| formula | theory | net QTAIM charge on the adsorbate [e] | adsorption-induced work function change at a coverage of one adsorbate per 0.93 nm² [eV] | harmonic ν_max of the adsorbate [cm^-1] |
|---|---|---|---|---|
| Ru(101̄1) with adsorbed CH₃C(O)C(CH)CH₂ | rev-vdW-DF2 | -1.03 | -0.57 | 3065 |